Simulation summary

r2SCAN meta-GGA run on Zr2Ni3Pt3 [P-6m2] finished: atomic volume = 14.8 A^3/atom
r2SCAN+rVV10 run on hexagonal Laves phase ScRu2 finished: enthalpy of formation = -0.39 eV/atom
PBEsol, for the best-conducting or the mean polarisation run on Mg3Ag12Cd3Al2 [R32], wavelength: 633, thickness: 10 finished: lowest plasmon energy ħω_p (highest-conductivity or averaged polarization) = 7.86 eV
r2SCAN meta-GGA run on In2(BF4)F [P-1] finished: theoretical density = 3.92 g cm⁻³, energy relative to competing phases = 18 meV per atom, cohesive energy (E_coh) = 4.42 eV/atom
r2SCAN meta-GGA run on NaAlSnS4 [I-4] finished: electron effective mass in the lightest direction = 0.53 m0, heaviest principal electron mass = 0.66 m0, DOS effective mass of electrons mde = 0.53 m0, CB to CB+1 separation ΔE at the CBM k-point = 1.22 eV, closest approach in energy of the next band to the lowest conduction band in the vicinity of the CBM = 1.19 eV, energy of the lowest opposite-spin conduction state above the conduction band minimum = 0.00 eV
an optimally tuned hybrid (PBE-based, with a spin-orbit correction) run on BiCl3 [R-3c] finished: calculated smallest vertical gap minus fundamental gap at the optimally tuned hybrid level = 0.00 eV
HSE06 hybrid DFT run on NaAuBr2 [Pmmn] finished: atomic volume = 31.8 A^3/atom
r2SCAN meta-GGA run on TlPtSe [P2_13] finished: net spin moment = 0.00 Bohr magnetons per atom
r2SCAN+rVV10 run on Na2PdS2 [Immm] finished: net spin moment = 0.00 Bohr magnetons per atom
G0W0 with spin-orbit coupling run on Sr8H8I5Br3 [Pm] finished: calculated Eg = 5.33 eV
r2SCAN meta-GGA run on Hf3Zr3RuIn2 [P-62m] finished: Allen-Dynes logarithmic average frequency ωln calculated with the r2SCAN functional = 10.4 meV, clean-limit London penetration depth (r2SCAN) = 83 nm, ξ0 (clean limit) = 36 nm, relative spread of the superconducting gap Δk across the Fermi surface in r2SCAN = 34 %, electron–phonon coupling constant times mean square phonon energy in r2SCAN = 139 meV²
HSE06, of the electrons alone, at long wavelengths run on Na2BeSiO4 [I-4] finished: index of refraction = 1.575, double refraction = 0.012
r2SCAN meta-GGA run on CsAg4Sb2 [Cmmm] finished: enthalpy of formation = -0.14 eV/atom
DFT (PBEsol) run on K2MgPd2 [P4/nmm] finished: theoretical density = 3.14 g cm⁻³, electronic DOS g(EF) = 0.47 per eV per atom
r2SCAN+rVV10 run on AsSeI [P21/c] finished: static dielectric constant = 17.7
r2SCAN+rVV10 run on NaTlCl4 [I-42m] finished: theoretical density = 3.65 g cm⁻³, cohesive energy (E_coh) = 2.73 eV/atom